Fe_5 cluster on the bare TiN(111) surface with Ti as the outermost layer, most stable cluster geometry obtained, surface reaction not included by PBEsol (remark: the same calculation in r2SCAN+rVV10 missed its lab check; the slab's magnetism may be an artefact; its magnetic state differs between methods) -> island binding energy per atom with respect to well-separated adatoms (> 0 if bound) 0.41 eV, dissociation energy for loss of one atom as an isolated adatom 0.64 eV, excess energy per atom relative to the bulk metal 0.56 eV, E$_b$/n relative to isolated gas-phase atoms (positive = bound) 5.10 eV, fragmentation energy into adsorbed clusters of 3 and 2 atoms 0.78 eV
adsorbed Ag3 cluster on the basal plane of monolayer 1T-HfS$_2$, most stable cluster geometry obtained, surface reaction not included by PBEsol (remark: the same calculation in r2SCAN+rVV10 missed its lab check) -> island binding energy per atom with respect to well-separated adatoms (> 0 if bound) 0.25 eV, dissociation energy for loss of one atom as an isolated adatom 1.01 eV, excess energy per atom relative to the bulk metal 1.14 eV, E$_b$/n relative to isolated gas-phase atoms (positive = bound) 1.94 eV
adsorbed titanium cluster of 5 atoms on clean distorted cubic TaN(100), most stable cluster geometry obtained, surface reaction not included by PBEsol (remark: the same calculation in r2SCAN+rVV10 missed its lab check; a larger cell may hold a lower, longer shape; rests on an intact structure that is metastable against reacting with the surface; a soft, vacancy-free slab, unlike the real crystal) -> island binding energy per atom with respect to well-separated adatoms (> 0 if bound) 1.11 eV, dissociation energy for loss of one atom as an isolated adatom 1.04 eV, excess energy per atom relative to the bulk metal 0.45 eV, E$_b$/n relative to isolated gas-phase atoms (positive = bound) 5.37 eV, fragmentation energy into adsorbed clusters of 3 and 2 atoms 1.93 eV
Rh_3 cluster on the clean TaC(100) surface, most stable cluster geometry obtained, surface reaction not included by RPBE (remark: the same calculation in r2SCAN+rVV10 missed its lab check) -> island binding energy per atom with respect to well-separated adatoms (> 0 if bound) 0.31 eV, dissociation energy for loss of one atom as an isolated adatom 0.49 eV, excess energy per atom relative to the bulk metal 0.44 eV, E$_b$/n relative to isolated gas-phase atoms (positive = bound) 4.55 eV
Mo2 cluster on W(110), most stable cluster geometry obtained, surface reaction not included by RPBE (remark: the same calculation in r2SCAN+rVV10 missed its lab check) -> island binding energy per atom with respect to well-separated adatoms (> 0 if bound) 0.07 eV, dissociation energy for loss of one atom as an isolated adatom 0.14 eV, excess energy per atom relative to the bulk metal 0.53 eV, E$_b$/n relative to isolated gas-phase atoms (positive = bound) 5.12 eV
Co_5 cluster on the bare WC(0001) surface with W as the outermost layer, most stable cluster geometry obtained, surface reaction not included by r2SCAN+rVV10 (remark: this method missed its lab check) -> island binding energy per atom with respect to well-separated adatoms (> 0 if bound) 0.16 eV, dissociation energy for loss of one atom as an isolated adatom 0.48 eV, E$_b$/n relative to isolated gas-phase atoms (positive = bound) 4.60 eV, fragmentation energy into adsorbed clusters of 3 and 2 atoms 0.75 eV
cluster of 2 Ru atoms on the 2×1-reconstructed Si(100) surface with one H adsorbed on each dimer atom, lowest-energy motif found, surface reactions not excluded by PBEsol (remark: the same calculation in r2SCAN+rVV10 missed its lab check; an atom lies within the surface; it reacts with the surface, and a lower structure may well be missing) -> island binding energy per atom with respect to well-separated adatoms (> 0 if bound) 0.58 eV, excess energy per atom relative to the bulk metal 1.53 eV, E$_b$/n relative to isolated gas-phase atoms (positive = bound) 6.23 eV
adsorbed Ir4 cluster on the basal plane of monolayer 1T-PtSe$_2$, most stable cluster geometry obtained, surface reaction not included by rev-vdW-DF2 (remark: the same calculation in r2SCAN+rVV10 missed its lab check; a much lower form may have been missed; rests on an intact structure that is metastable against reacting with the surface) -> island binding energy per atom with respect to well-separated adatoms (> 0 if bound) 1.61 eV, dissociation energy for loss of one atom as an isolated adatom 2.84 eV, excess energy per atom relative to the bulk metal 2.78 eV, E$_b$/n relative to isolated gas-phase atoms (positive = bound) 4.93 eV
Rh_6 on the (101) surface of α-cristobalite SiO$_2$ bearing 4.9 Cl atoms per nm², most stable cluster geometry obtained, surface reaction not included by rev-vdW-DF2 (remark: the same calculation in r2SCAN+rVV10 missed its lab check; may include a change of the surface itself; an atom lies within the surface; rests on an intact structure that is metastable against reacting with the surface) -> island binding energy per atom with respect to well-separated adatoms (> 0 if bound) 1.88 eV, dissociation energy for loss of one atom as an isolated adatom 2.45 eV, excess energy per atom relative to the bulk metal 2.57 eV, E$_b$/n relative to isolated gas-phase atoms (positive = bound) 3.54 eV, fragmentation energy into adsorbed clusters of 4 and 2 atoms 3.95 eV, fragmentation energy into adsorbed clusters of 3 and 3 atoms 5.32 eV
6-atom Mo cluster on β-Si$_3$N$_4$(10-10) with 4.5 NH$_2$ and 4.5 NH per nm², most stable cluster geometry obtained, surface reaction not included by HSE06+D3(BJ)//r2SCAN+rVV10 (remark: the same calculation in r2SCAN+rVV10 missed its lab check; may include a change of the surface itself; rests on an intact structure that is metastable against reacting with the surface) -> island binding energy per atom with respect to well-separated adatoms (> 0 if bound) 2.35 eV, fragmentation energy into adsorbed clusters of 4 and 2 atoms 3.88 eV
Mo_3 cluster on the clean InP(110) surface, lowest-energy motif found, surface reactions not excluded by r2SCAN+rVV10 (remark: this method missed its lab check; may include a change of the surface itself; an atom lies within the surface; it reacts with the surface, and a lower structure may well be missing) -> island binding energy per atom with respect to well-separated adatoms (> 0 if bound) 0.97 eV, excess energy per atom relative to the bulk metal 1.57 eV, E$_b$/n relative to isolated gas-phase atoms (positive = bound) 4.42 eV
W_3 cluster on the clean ZrN(100) surface, most stable cluster geometry obtained, surface reaction not included by r2SCAN+rVV10 (remark: this method missed its lab check) -> island binding energy per atom with respect to well-separated adatoms (> 0 if bound) 1.28 eV, dissociation energy for loss of one atom as an isolated adatom 1.89 eV, excess energy per atom relative to the bulk metal 2.99 eV, E$_b$/n relative to isolated gas-phase atoms (positive = bound) 5.37 eV
Au5 cluster on Rh(111), most stable cluster geometry obtained, surface reaction not included by RPBE (remark: the same calculation in r2SCAN+rVV10 missed its lab check; a larger cell may hold a lower, longer shape) -> island binding energy per atom with respect to well-separated adatoms (> 0 if bound) 0.10 eV, dissociation energy for loss of one atom as an isolated adatom 0.23 eV, excess energy per atom relative to the bulk metal -0.09 eV, E$_b$/n relative to isolated gas-phase atoms (positive = bound) 2.55 eV, fragmentation energy into adsorbed clusters of 3 and 2 atoms 0.18 eV
a 5-atom Ir cluster on bare TiC(100), lowest form found, unreacted with the surface by RPBE (remark: the same calculation in r2SCAN+rVV10 missed its lab check; a larger cell may hold a lower, longer shape; rests on an intact structure that is metastable against reacting with the surface) -> island binding energy per atom with respect to well-separated adatoms (> 0 if bound) 0.91 eV, dissociation energy for loss of one atom as an isolated adatom 1.23 eV, excess energy per atom relative to the bulk metal 1.24 eV, E$_b$/n relative to isolated gas-phase atoms (positive = bound) 5.29 eV
a 4-atom Mo cluster on bare α-MoO3(010), lowest form found, unreacted with the surface by HSE06+D3(BJ)//r2SCAN+rVV10 (remark: the same calculation in r2SCAN+rVV10 missed its lab check; an atom lies within the surface; a larger cell may hold a lower, longer shape; the program warned about an electronic state) -> island binding energy per atom with respect to well-separated adatoms (> 0 if bound) 0.20 eV, E$_b$/n relative to isolated gas-phase atoms (positive = bound) 4.86 eV, fragmentation energy into adsorbed clusters of 2 and 2 atoms 0.03 eV
Ir2 cluster on Mo(110), most stable cluster geometry obtained, surface reaction not included by r2SCAN+rVV10 (remark: this method missed its lab check) -> island binding energy per atom with respect to well-separated adatoms (> 0 if bound) 0.03 eV, dissociation energy for loss of one atom as an isolated adatom 0.05 eV, excess energy per atom relative to the bulk metal 0.13 eV, E$_b$/n relative to isolated gas-phase atoms (positive = bound) 7.45 eV